Computed values

Tl3Mg2CoF9 (space group P-3m1, trigonal) by r2SCAN+U → electron occupation of the 6s subshell per thallium atom 1.9, occupied Tl 6s band centre relative to the VBM -1.99 eV, electron occupation of the 6p subshell per thallium atom 0.5, occupied Tl 6p band centre relative to the VBM -3.72 eV, electron occupation of the 3d subshell per cobalt atom 7.1, occupied Co 3d band centre relative to the VBM -2.24 eV
CrI2Cl (space group C2/m, monoclinic) by r2SCAN+U+rVV10 → valence band edge splitting ΔEv between spin channels 0.13 eV, energy separation between the spin-up and spin-down conduction band minima 1.47 eV